DFT results

When ordered CaIn0.5Ga3.5 (P-4m2, #115) is calculated with r²SCAN, the Bader partial charge averaged over Ca sites is 1.42 e, the Bader partial charge averaged over In sites is -0.09 e and the Bader partial charge averaged over Ga sites is -0.39 e.

We ran r²SCAN on Ti4Rh3Cu4 (Immm, #71) and found that its Bader partial charge averaged over Ti sites is 1.42 e, its Bader partial charge averaged over Rh sites is -1.23 e and its Bader partial charge averaged over Cu sites is -0.50 e.

When La5Sn3As (P63/mcm, #193) is calculated with r²SCAN, the Bader partial charge averaged over La sites is 1.42 e, the Bader partial charge averaged over Sn sites is -1.83 e and the Bader partial charge averaged over As sites is -1.61 e.

When CaLaAgTe3 (P21/m, #11) is calculated with r²SCAN+rVV10, the Bader partial charge averaged over Ag sites is 0.00 e, the Bader partial charge averaged over Ca sites is 1.50 e, the Bader partial charge averaged over La sites is 1.72 e and the Bader partial charge averaged over Te sites is -1.07 e.

We ran r²SCAN on Nb4FeGa (P4/mcc, #124) and found that its Bader partial charge averaged over Nb sites is 0.56 e, its Bader partial charge averaged over Fe sites is -1.17 e and its Bader partial charge averaged over Ga sites is -1.07 e.

When Ca3ZnGa3Ge2 (P-62m, #189) is calculated with r²SCAN, the Bader partial charge averaged over Ca sites is 1.34 e, the Bader partial charge averaged over Zn sites is -0.46 e, the Bader partial charge averaged over Ga sites is -0.30 e and the Bader partial charge averaged over Ge sites is -1.34 e.

We ran r²SCAN on ZrNi2P2 (I4/mmm, #139) and found that its Bader partial charge averaged over Zr sites is 1.68 e, its Bader partial charge averaged over Ni sites is -0.03 e and its Bader partial charge averaged over P sites is -0.81 e.

We ran r²SCAN on Mg14CuAl (P-6m2) and found that its Bader partial charge averaged over Cu sites is -2.84 e and its Bader partial charge averaged over Al sites is -3.60 e.

When MnPd5Pt2 (Pbam, #55) is calculated with r²SCAN, the Bader partial charge averaged over Mn sites is 1.04 e, the Bader partial charge averaged over Pd sites is -0.05 e and the Bader partial charge averaged over Pt sites is -0.41 e.

We ran r²SCAN on Hf2NbC3 (Pnma, #62) and found that its Bader partial charge averaged over Hf sites is 2.05 e, its Bader partial charge averaged over Nb sites is 1.88 e and its Bader partial charge averaged over C sites is -1.99 e.

When Rb4Zr6BCl18 (C2/m, #12) is calculated with r²SCAN+rVV10, the Bader partial charge averaged over Rb sites is 0.88 e, the Bader partial charge averaged over Zr sites is 1.98 e, the Bader partial charge averaged over B sites is -2.35 e and the Bader partial charge averaged over Cl sites is -0.72 e.

We ran r²SCAN on Pd5Cu6Au (Cmmm, #65) and found that its Bader partial charge averaged over Pd sites is -0.25 e, its Bader partial charge averaged over Cu sites is 0.27 e and its Bader partial charge averaged over Au sites is -0.38 e.